{"formula": "tetragonal Li₂CdPbO₄", "sg": "#121", "xc": "SevenNet-0 (machine-learned potential)", "remark": "doubtful: it relaxed to a cell whose proportions differ from the given one's by over 8%", "lowest optical phonon at the zone centre (negative if imaginary) [cm⁻¹]": 78.99}
{"formula": "Cd3PCl3", "sg": "Pm", "xc": "r²SCAN", "lowest optical phonon at the zone centre (negative if imaginary) [cm⁻¹]": 31.59, "mean electronic relative permittivity": 3.969, "long-wavelength refractive index (mean over directions)": 1.992}
{"formula": "MgZnCdSnSe4", "sg": "I-4", "xc": "LDA", "lowest optical phonon at the zone centre (negative if imaginary) [cm⁻¹]": 33.72}
{"formula": "tetragonal Sr₂Ca₂SbBiO", "sg": "#107", "xc": "PBEsol", "lowest optical phonon at the zone centre (negative if imaginary) [cm⁻¹]": 63.17}
{"formula": "FrKCl2", "sg": "R-3m", "xc": "vdW-DF2", "lowest optical phonon at the zone centre (negative if imaginary) [cm⁻¹]": 62.94}
{"formula": "rhombohedral BaPdZn₂", "sg": "#166", "case": "+1.2% biaxial strain in the (0001) plane", "xc": "PBEsol", "lowest optical phonon at the zone centre (negative if imaginary) [cm⁻¹]": 51.92}
{"formula": "tetragonal Li₄OI₂", "sg": "#139", "case": "on the lattice of Li4OBr2", "xc": "PBEsol", "lowest optical phonon at the zone centre (negative if imaginary) [cm⁻¹]": 87.27, "mean electronic relative permittivity": 4.867, "long-wavelength refractive index (mean over directions)": 2.206, "birefringence (extraordinary less ordinary index)": -0.008}
{"formula": "SrCaCd2", "sg": "Fm-3m", "case": "on the lattice of SrCaAg2", "xc": "PBEsol", "lowest optical phonon at the zone centre (negative if imaginary) [cm⁻¹]": 73.12, "electron-phonon coupling constant λ": 0.335, "electrons' mean free path at 300 K [nm]": 7.865}
{"formula": "orthorhombic Al₃PAsSb", "sg": "#44", "xc": "PET-OMat-S (machine-learned potential)", "lowest optical phonon at the zone centre (negative if imaginary) [cm⁻¹]": 71.14}
{"formula": "rhombohedral TaW₂B₆", "sg": "#166", "xc": "PET-OMAD-S (machine-learned potential)", "lowest optical phonon at the zone centre (negative if imaginary) [cm⁻¹]": 121.7}
{"formula": "monoclinic Ag₂CdGeSe₂Te₂", "sg": "#5", "xc": "PET-MAD-S 1.6 (machine-learned potential)", "lowest optical phonon at the zone centre (negative if imaginary) [cm⁻¹]": 29.77}
{"formula": "FeCo2In4", "sg": "I4/mmm", "xc": "MACE-MPA-0 (machine-learned potential)", "lowest optical phonon at the zone centre (negative if imaginary) [cm⁻¹]": 37.36}